Calculated properties

[r2SCAN+rVV10] Ba3Mg2Sb4 [C2/m]: L* = 67, CIELAB a* = 0.00, yellowness (b*) = -4, C* = 4
[r²SCAN] rhombohedral SrCu2Al [No. 160]: L* = 82, CIELAB a* = -5, yellowness (b*) = 10, C* = 12
[r²SCAN] tetragonal ZnGaSn [No. 107]: L* = 96, CIELAB a* = 0.00, yellowness (b*) = 0.00, C* = 1
[r²SCAN] orthorhombic TiMo5 [No. 65]: L* = 82, CIELAB a* = 0.00, yellowness (b*) = 2, C* = 2
[r²SCAN] tetragonal YPdZnGe2 [No. 119]: L* = 75, CIELAB a* = 5, yellowness (b*) = -1, C* = 5
[r²SCAN] tetragonal TiTaMo6 [No. 123]: L* = 81, CIELAB a* = 1, yellowness (b*) = 0.00, C* = 1
[r²SCAN] orthorhombic Ni6RuGa [No. 69]: L* = 85, CIELAB a* = 1, yellowness (b*) = 2, C* = 2
[r²SCAN] rhombohedral V4W [No. 166]: L* = 79, CIELAB a* = -1, yellowness (b*) = 1, C* = 2